Computed values

With GGA-PBE, we obtain for Zr2Ni in I4/mcm (under +1.2% of biaxial strain in the (001) plane) an electronic density of states near the Fermi level (within about 0.4 eV) of 1.072 states/eV per atom.
Calculations on Va_Al⁰ in B2 CoAl in Pm-3m, no. 221 (simulation box of 32 atoms) with GGA-PBE yield an electronic density of states near the Fermi level (within about 0.4 eV) of 0.435 states/eV per atom.
Calculations on trigonal HfNbC2 (hafnium niobium carbide) in P3m1, no. 156 with optB88-vdW yield an electronic density of states near the Fermi level (within about 0.4 eV) of 0.442 states/eV per atom.
Calculations on P_Si (next to 4 Ge) in orthorhombic Si2CGe in Pmm2, no. 25 (P doping level: 6.25%) with GGA-PBEsol yield an electronic density of states near the Fermi level (within about 0.4 eV) of 0.166 states/eV per atom.